the gas-phase dissociation CoCp(CO)(N2) → CoCp(N2) + CO by B2GP-PLYP-D3(BJ)//ωB97X-D3(BJ) (remark: not checked against measurements; a ground state's spin is unsure) → bond dissociation energy D_0 1.99 eV